Calculations on hexagonal ordered Ti0.5Zr0.5N in P-6m2, hexagonal with TPSS yield a density of states within about 0.4 eV of the Fermi energy of 0.288 states/eV per atom.
Calculations on tetragonal HfZrSnSiO8 in I-4m2, tetragonal (SL with (m, n) = (1, 1)) with MACE-MPA-0 (machine-learned potential) yield an elastic stiffness constant C44 of 38.90 GPa, a largest normal-mode wavenumber at the simulation cell's Brillouin-zone center of 910.2 cm⁻¹, a Poisson's ratio νH in the Hill approximation of 0.361, an aggregate compressional wave velocity VP of 6.744 km s⁻¹, a polycrystalline shear wave velocity of 3.147 km s⁻¹ and a Debye temperature from elastic constants of 455.2 K.
Calculations on LiGaSeS in P2/c (2 + 2 superlattice) with PET-OMAD-S+D3(BJ) (machine-learned potential) yield an incompressibility of 61 GPa.
With rev-vdW-DF2, we obtain for a free-standing 2D crystal of iron(II) bromide (bilayer, 180° twist, Br above subsurface Br) a vacuum work function of 5.42 eV.
Calculations on orthorhombic ordered Ta0.5Nb0.5C in Pmm2, orthorhombic with DFT-LDA yield a density of states within about 0.4 eV of the Fermi energy of 0.752 states/eV per atom.
Calculations on tetragonal In2AlNSb2 in I-4m2, tetragonal with PET-MAD-S 1.6 (machine-learned potential) yield an E_form of 0.04 eV per atom.
With r2SCAN meta-GGA, we obtain for trigonal Cs2V2I3Br3 in P-3m1, trigonal (SL with (m, n) = (2, 2)) (remark: not the ground state; doubtful) a reciprocal of the direction-averaged inverse hole effective mass of 4.298 mₑ.
With DFT (PBEsol), we obtain for tetragonal Cs2Sn2IBr4Cl in P4/mmm, tetragonal (SL with (m, n) = (1, 1)) (remark: doubtful: the gap is so narrow that the bands may be inverted) an electron band mass of 0.07 mₑ.
With r2SCAN+D3(BJ), we obtain for a free-standing 2D crystal of ScSbTe3 (bilayer, 0° twist, Te atop Sb) an interlayer binding energy Eb of the two sheets of 0.296 J m⁻².
Calculations on hexagonal WSSe in P-6m2, hexagonal with PBE+D3(BJ) yield a volumetric mass density of 8.780 g/cm3, a ⟨dNN⟩ of 2.473 Å, a cell length a of 3.214 Å, a unit-cell edge length c of 12.47 Å and a mean W–neighbor distance (6 nearest neighbors) of 2.473 Å.
With r2SCAN+rVV10, we obtain for a free-standing 2D crystal of CdSc2Se4 (bilayer, 180° twist, Se on top of Sc) (remark: doubtful) a VBM depth below vacuum of 5.44 eV.
Calculations on face-centered cubic palladium with DFT (PBEsol) (remark: doubtful) yield a density of states within about 0.4 eV of the Fermi energy of 1.633 states/eV per atom.
With PW91, we obtain for Cd4TeSSe2 in Cm (1 + 1 superlattice) a density of states within about 0.4 eV of the Fermi energy of 0.155 states/eV per atom.
Calculations on rhombohedral AlInGa2SbAs3 in R3m, rhombohedral (SL with (m, n) = (2, 2)) with PBE+D3(BJ) (remark: doubtful: it includes the strain energy of another functional's geometry) yield an E_form of -0.18 eV per atom.
Calculations on orthorhombic Fe2Co2PdPtNi2 in Pmmm, orthorhombic (SL with (m, n) = (1, 1)) with DFT (PBEsol) yield a volumetric mass density of 11.36 g/cm3, a ⟨dNN⟩ of 2.535 Å, a cell length a of 3.572 Å, a unit-cell parameter b of 3.598 Å, a unit-cell edge length c of 7.374 Å and a mean Pd–neighbor distance (12 nearest neighbors) of 2.558 Å.
With r2SCAN meta-GGA, we obtain for orthorhombic Co2Pd2BiSbAs2 in Pmm2, orthorhombic (SL with (m, n) = (2, 2)) a volumetric mass density of 9.594 g/cm3, a ⟨dNN⟩ of 2.506 Å, a cell length a of 3.795 Å, a unit-cell parameter b of 5.424 Å, a unit-cell edge length c of 13.64 Å and a mean Sb–neighbor distance (6 nearest neighbors) of 2.625 Å.
Calculations on a free-standing 2D crystal of hafnium ditelluride (untwisted bilayer, Te over a subsurface Te site of the other layer) with DFT-LDA yield a vacuum work function of 5.01 eV.
With SevenNet-0 (machine-learned potential), we obtain for cubic LAO in Pm-3m, cubic an E_form of -3.34 eV per atom. In experiments on La2Al2O6 (R-3c), the formation enthalpy is -3588 kJ/mol (298 K).
With DFT (PBE), we obtain for tetragonal TiRu2Al in P4/mmm, tetragonal (remark: doubtful: the average over energy may be far from the value at the Fermi level itself, and can even change the other way) a density of states within about 0.4 eV of the Fermi energy of 0.557 states/eV per atom.
Calculations on orthorhombic ZrMoGe2Si2 in Amm2, orthorhombic with PBE+SOC yield a density of states within about 0.4 eV of the Fermi energy of 0.410 states/eV per atom.
Calculations on monoclinic InGaSeS in Pm, monoclinic (SL with (m, n) = (1, 1)) with PET-OMAD-S (machine-learned potential) yield an average volume per atom of 22.6 Å³/atom.
With DFT (PBE), we obtain for orthorhombic Sc2TaNbO8 in Cmmm, orthorhombic (SL with (m, n) = (1, 1)) a reciprocal of the direction-averaged inverse hole effective mass of 2.167 mₑ, a G_Hill of 92.15 GPa and a Young's modulus (Voigt–Reuss–Hill average) of 237.0 GPa.
With PET-OMAD-S (machine-learned potential), we obtain for a free-standing 2D crystal of niobium diselenide (remark: doubtful: it includes the strain energy of another functional's geometry) an E_form of -0.86 eV per atom.
Calculations on a free-standing 2D crystal of cadmium fluoride (double layer, interlayer rotation 180°, F–F eclipsed across the interface) with r2SCAN+rVV10 yield a VBM depth below vacuum of 9.25 eV.
With DFT (PBEsol), we obtain for orthorhombic Co6NiPd in Pmm2, orthorhombic (SL with (m, n) = (1, 1)) a volumetric mass density of 9.812 g/cm3, a ⟨dNN⟩ of 2.439 Å, a cell length a of 2.516 Å, a unit-cell parameter b of 8.051 Å, a unit-cell edge length c of 4.334 Å and a mean Pd–neighbor distance (12 nearest neighbors) of 2.527 Å.
With r2SCAN+rVV10, we obtain for a free-standing 2D crystal of bismuth telluride (parallel-stacked bilayer, Te on top of Te) a VBM depth below vacuum of 5.49 eV.
With DFT (PBEsol), we obtain for MnCrN2F2 in Cmmm (1 + 1 superlattice) a net magnetization of 0.83 μ_B/atom.
Calculations on orthorhombic Fe2CoNiB4 in Pmm2, orthorhombic (SL with (m, n) = (1, 1)) with PET-OMat-S (machine-learned potential) yield an average volume per atom of 7.9 Å³/atom.
With r2SCAN meta-GGA, we obtain for tetragonal HfBiZn in P4/mmm, tetragonal (SL with (m, n) = (1, 1)) a density of states within about 0.4 eV of the Fermi energy of 0.562 states/eV per atom.
Calculations on orthorhombic AuCuSn2 in Pmma, orthorhombic with PET-MAD-S 1.6 (machine-learned potential) yield an average volume per atom of 20.9 Å³/atom.
Calculations on trigonal ordered PbS0.5Se0.5 in P3m1, trigonal with PET-MAD-S 1.6 (machine-learned potential) yield a G_Hill of 21.67 GPa, a Young's modulus (Voigt–Reuss–Hill average) of 51.85 GPa, an elastic stiffness constant C11 of 61.41 GPa, an elastic stiffness constant C12 of 24.74 GPa, an elastic stiffness constant C13 of 13.22 GPa and an elastic stiffness constant C33 of 40.39 GPa.
Calculations on SrBaHfZrO6 in P4mm (1 + 1 superlattice) with WC (remark: doubtful: it includes the strain energy of another functional's geometry) yield an E_form of -3.52 eV per atom.